Calculated properties

1. NaLiW2O4 (C2/m), uniaxial [010] strain of +4.5%, laterally clamped: PET-OMat-S (machine-learned potential) elastic strain energy 5.236 meV per atom, uniaxial normal stress (compression negative) 2.479 GPa
2. Bi2RuFeO6 (R3), -1.2% (0001) biaxial strain: MACE-MPA-0 (machine-learned potential) (remark: not the ground state) elastic strain energy 2.382 meV per atom, average in-plane stress (tensile positive) -2.521 GPa
3. CrFeB4 (P-6m2), [1-100] axis strained uniaxially by +1%: PET-OMat-S (machine-learned potential) elastic strain energy 0.879 meV per atom, uniaxial normal stress (compression negative) 3.528 GPa
4. Cd4SSeTe2 (R3m), +4.5% (0001) biaxial strain: Stillinger-Weber (force field) elastic strain energy 34.44 meV per atom, average in-plane stress (tensile positive) 3.933 GPa